DFT results

| formula | symmetry | method | result | lab value |
|---|---|---|---|---|
| Dy3S3I2Br | C2/m | PBE | mass density 5.00 g/cm³; energy relative to competing phases 40 meV per atom | - |
| Mn2RuPt3Zn2 | P4/mmm | r²SCAN | mass density 13.49 g/cm³; E_coh per atom 4.58 eV/atom; N(EF) 0.532 per eV per atom | - |
| KBiP2S6 | Pc | r2SCAN+rVV10 | mass density 3.49 g/cm³; energy relative to competing phases 16 meV per atom; E_coh per atom 3.52 eV/atom | - |
| CsTl4Br5 | R-3m | PBE | mass density 6.20 g/cm³; energy relative to competing phases 47 meV per atom; E_coh per atom 2.58 eV/atom | - |
| ThTe3 | P21/m | r2SCAN+rVV10 | mass density 7.15 g/cm³; energy relative to competing phases -24 meV per atom; E_coh per atom 4.63 eV/atom | density 7.44 g/cm³ (monoclinic, X-ray) |
| Zr5Ta3N4 | P4mm | r²SCAN | mass density 10.02 g/cm³; energy relative to competing phases 38 meV per atom; E_coh per atom 7.24 eV/atom; N(EF) 0.60 per eV per atom | - |
| BaAuIn | P6_3/mmc | r²SCAN | mass density 7.96 g/cm³; energy relative to competing phases 67 meV per atom; E_coh per atom 3.29 eV/atom; N(EF) 0.70 per eV per atom | - |
| TlPb3O4 | P4mm | r²SCAN | mass density 9.19 g/cm³; energy relative to competing phases 85 meV per atom; E_coh per atom 3.78 eV/atom; N(EF) 0.28 per eV per atom | - |
| ZrRuSi | P-62m | PBE | mass density 7.60 g/cm³; energy relative to competing phases 8 meV per atom; E_coh per atom 6.78 eV/atom; N(EF) 0.46 per eV per atom | - |
| BiSn2Se2I3 | C2/m | r2SCAN+rVV10 | mass density 5.95 g/cm³; energy relative to competing phases 13 meV per atom; E_coh per atom 2.89 eV/atom | - |
| Cr2XeF10 | P-1 | r2SCAN+U+rVV10 | mass density 3.75 g/cm³; energy relative to competing phases 3 meV per atom | - |
| AgS2Cl6 | P-1 | r2SCAN+rVV10 | mass density 2.83 g/cm³; energy relative to competing phases 24 meV per atom; E_coh per atom 2.29 eV/atom | - |